{"compound": "CaPt2AlSi", "space_group": "P4/nmm, #129", "system": "(1 0 0) face, 8.3 Å thick film", "method": "DFT-HSE06", "remark": "doubtful: it includes the strain energy of another functional's geometry", "surface energy γ [J/m^2]": 1.13}
{"compound": "half-Heusler HfRuSb", "system": "(1 1 0) face, 4.4 Å thick film", "method": "TM", "remark": "doubtful: it includes the strain energy of another functional's geometry", "surface energy γ [J/m^2]": 1.77}
{"compound": "CsScMnBr6", "space_group": "P312", "system": "(11-20) surface, 6.8 Å film", "method": "DFT-HSE06", "surface energy γ [J/m^2]": 0.10}
{"compound": "Rb2WF4Cl2", "space_group": "C2/m, #12", "system": "(0 1 0) face, 12.3 Å thick film", "method": "r2SCAN+SOC", "remark": "doubtful: it includes the strain energy of another functional's geometry", "surface energy γ [J/m^2]": 0.33}